Simulation summary

Calculations on Au1 Ba2 Sr2 (space group P4/mmm) with DFT (r2SCAN) yield an elastic constant (C11) of 27.9 GPa, an elastic constant (C12) of 13.9 GPa, an elastic constant (C13) of 9.9 GPa, an elastic constant (C33) of 31.9 GPa, an elastic constant (C44) of 8.8 GPa and an elastic constant (C66) of 8.8 GPa.
Calculations on Se5 Sr2 Zn1 Zr1 (space group Cmc21) with r2SCAN+rVV10 yield an electron density of states mass of 1.1 m_e, an effective density of conduction states at 300 K of 2.7e+19 per cm³, a distance to the next conduction band of 0.18 eV, a hole mass of 0.84 m_e, a hole density of states mass of 0.95 m_e and an effective density of valence states at 300 K of 2.3e+19 per cm³.